First-principles data

tetragonal HgPbS2 (P4/mmm) by SCAN -> density of states within about 0.4 eV of the Fermi level 0.205 states/eV per atom
orthorhombic Co7Cu3 (Amm2), nickel-for-cobalt substitution (site 6 of 7), 7.14% Ni-doped by LDA -> density of states within about 0.4 eV of the Fermi level 1.024 states/eV per atom, spin polarisation near the Fermi level -50.11 %, net spin moment of the cell 20.12 μB, largest spin moment on one atom 1.527 μB
monoclinic Ti5Ni3Si8 (Pm) by GGA-PBE -> density of states within about 0.4 eV of the Fermi level 0.519 states/eV per atom
rock salt hafnium mononitride (Fm-3m), niobium-for-hafnium substitution, site fraction 1/27 by GGA-PBE -> density of states within about 0.4 eV of the Fermi level 0.299 states/eV per atom
trigonal NbMoS3Se (P3m1), bromine-for-sulfur substitution (site 2 of 3), site fraction 1/12 by PBE+D3(BJ) -> density of states within about 0.4 eV of the Fermi level 0.347 states/eV per atom
SbVS4 (P-6m2) by PBE+D3(BJ) -> density of states within about 0.4 eV of the Fermi level 0.503 states/eV per atom, spin polarisation near the Fermi level -16.97 %, largest spin moment on one atom 0.787 μB
NbSi3C4 (P3m1), Ga substituting for Nb, 1 in 4 by GFN1-xTB (tight binding) -> density of states within about 0.4 eV of the Fermi level 0.310 states/eV per atom
L12 AlFe3 by LAK -> density of states within about 0.4 eV of the Fermi level 0.430 states/eV per atom, spin polarisation near the Fermi level -34.12 %, largest spin moment on one atom 2.604 μB; vs measured: AlFe3 (D03, Fm-3m): ordered moment 2.14 μB (for Fe, the other Fe site, not Fe1)
hexagonal LaRu3Si2 (P6/mmm), antimony-for-silicon substitution, 8.33% Sb-doped by GGA-PBE -> density of states within about 0.4 eV of the Fermi level 0.759 states/eV per atom
rhombohedral TaWMoN3 (R3) by GGA-PBEsol -> density of states within about 0.4 eV of the Fermi level 0.469 states/eV per atom
tetragonal W4Re3 (I4mm) by LAK -> density of states within about 0.4 eV of the Fermi level 0.606 states/eV per atom
cubic KSb2 (Fd-3m) by LDA (remark: doubtful: the k-mesh, or the interpolation on it, may be too coarse) -> density of states within about 0.4 eV of the Fermi level 0.270 states/eV per atom
cubic Si4GeC3 (P-43m), nitrogen-for-germanium substitution, site fraction 1/4 by GGA-PBEsol -> density of states within about 0.4 eV of the Fermi level 0.054 states/eV per atom
trigonal Ga2AlN2P (P3m1), neutral interstitial oxygen atom, 36-atom host supercell by GGA-PBEsol -> density of states within about 0.4 eV of the Fermi level 0.094 states/eV per atom
Zn3Al5 (P2/m), Sn substituting for Zn (next to 8 Al and 4 Zn), 1 in 12 by GGA-PBEsol (remark: doubtful: the k-mesh, or the interpolation on it, may be too coarse) -> density of states within about 0.4 eV of the Fermi level 0.344 states/eV per atom
Ti3C2Ge MAX phase, boron-for-carbon substitution, 8.33% B-doped by GGA-PBEsol -> density of states within about 0.4 eV of the Fermi level 0.287 states/eV per atom
orthorhombic Nb3V2CN4 (Amm2), boron-for-nitrogen substitution (site 2 of 4), 12.5% B-doped by GGA-PBEsol -> density of states within about 0.4 eV of the Fermi level 0.504 states/eV per atom
tetragonal ordered Si2.5Ge0.5C2 (I-4m2), phosphorus-for-carbon substitution (site 1 of 2), 25% P-doped by GFN1-xTB (tight binding) -> density of states within about 0.4 eV of the Fermi level 0.124 states/eV per atom
hexagonal BaNbO3 (P63/mmc), cesium-for-barium substitution (site 1 of 2), site fraction 1/6 by AM05 -> density of states within about 0.4 eV of the Fermi level 0.249 states/eV per atom
Co2NiPtSi8 (I4/mmm) by GGA-PBE (remark: doubtful) -> density of states within about 0.4 eV of the Fermi level 0.229 states/eV per atom
trigonal Si3C (P3m1), nitrogen-for-carbon substitution (site 1 of 3), 16.7% N-doped by GFN1-xTB (tight binding) -> density of states within about 0.4 eV of the Fermi level 0.236 states/eV per atom
Ta3B2 (P4/mbm) by GGA-PBE -> density of states within about 0.4 eV of the Fermi level 0.285 states/eV per atom
CoNi2Sn2S2 (C2/m) by GGA-PBEsol -> density of states within about 0.4 eV of the Fermi level 0.582 states/eV per atom, spin polarisation near the Fermi level -12.78 %, largest spin moment on one atom 0.586 μB, energy of mixing from Ni3Sn2S2 and Co3Sn2S2 in the R-3m structure 15.84 meV/atom
cubic CeLaRu4 (F-43m) by PW91 -> density of states within about 0.4 eV of the Fermi level 1.450 states/eV per atom